DFT results

AgInSe2 (R-3m), As(In) defect, 1/7 substitution by SevenNet-l3i5 (machine-learned potential) => energy of substitution 1.09 eV
MgIn2Ga2 (P4/mbm), Hg(In) defect, 1/12 substitution by DFT-PBEsol => energy of substitution -0.01 eV
LiLa2FeO6 (R-3), Hf substituting for La, 1 in 8 by hybrid DFT (HSE06) (remark: not the ground state; doubtful: it includes the strain energy of another functional's geometry) => energy of substitution -0.31 eV
CaTi2O4 (Cmcm), Sn(Ti) defect, 1/12 substitution by r2SCAN+SOC (remark: doubtful: it includes the strain energy of another functional's geometry) => energy of substitution 5.69 eV
RbKAuSb (Amm2), Sn substituting for Sb (10-fold site), 1 in 8 by MACE-MPA-0 (machine-learned potential) => energy of substitution 0.98 eV
CrPd3Au2 (P2/m), Ag(Pd) defect (next to 6 Au, 2 Cr and 4 Pd), 1/12 substitution by DFT-PBEsol => energy of substitution 0.21 eV
La4BiAs2Se (P2/m), W(Bi) defect, 1/4 substitution by MACE-MPA-0 (machine-learned potential) (remark: doubtful) => energy of substitution 5.98 eV
BaCaCuAl (R3m), In(Al) defect, 1/7 substitution by hybrid DFT (HSE06) => energy of substitution -0.30 eV
CrNiP (P-62m), S substituting for P (9-fold site), 1 in 9 by DFT (r2SCAN) => energy of substitution 0.89 eV
pyrite-type PdN2 (Pa-3), O substituting for N, 1 in 32 by r2SCAN+D3(BJ)-ATM (remark: doubtful: it includes the strain energy of another functional's geometry) => energy of substitution -0.61 eV
Ga2Se5 (I4/m), Si substituting for Ga, 1 in 8 by DFT (r2SCAN) => energy of substitution 1.58 eV
PtZn3 (Pm-3m), Mn(Pt) defect, 1/8 substitution by r2SCAN+rVV10 => energy of substitution 1.20 eV